First-principles data

1. alpha-quartz SiO2 (P3221, No. 154), sulfur on the oxygen site next to arsenic on the silicon site (S_O–As_Si), charge 0, spin 1/2, about C1 symmetry, nucleus: S with 1 Si at 2.07 Å and 1 As at 2.34 Å, part of the defect and with the most spin: DD-PBE0 on HSE06 geometries C_Q(³³S) 28.4 MHz, Voronoi spin population of the atom 0.450 electrons
2. m-HfO2, zirconium on the hafnium site next to silicon on the hafnium site (Zr_Hf–Si_Hf), charge +1, spin 1/2, about C1 symmetry, nucleus: Zr with 7 O at 2.01 to 2.52 Å, part of the defect, 4.1 Å from the atom with the most spin: r²SCAN on HSE06 geometries (remark: the isotropic part is numerically unsure by about 3 MHz; the isotropic part lacks core polarization; in a test radical the isotropic part was over 25% off the all-electron value) ⁹¹Zr isotropic hyperfine coupling constant 0.40 MHz
3. 4H-SiC(0001), with one H on each top Si atom, after replacing 12.2 H per nm² by I, 0.98 nm² cell: HSE06//r²SCAN+rVV10 (remark: a rebuilt layer, which a real surface needn't reach; on the hexagonally stacked one of this polytype's two terraces; r2SCAN+rVV10 missed its lab check on level shifts) ΔE_vac vs. the unmodified surface (referenced to the potential deep in the slab) 0.95 eV
4. Mo (Im-3m, No. 229), freestanding 0.42-nm-diameter nanowire oriented along the [110] direction, 4-atom repeat unit, axial transport at 300 K: RPBE on rescaled r²SCAN geometries (remark: not checked against measurements) G_ball 4.01 G₀, ballistic Landauer conductance per cross-sectional area G/A 2.18 ×10¹⁵ S/m², ratio of ballistic conductance per cross-sectional area to that of the bulk 1.87, ratio of electrical conductivity to that of the bulk for a common constant relaxation time 1.61